First-principles data

MgGe2O3 (P4mm) by rev-vdW-DF2 → calculated bandgap energy 1.06 eV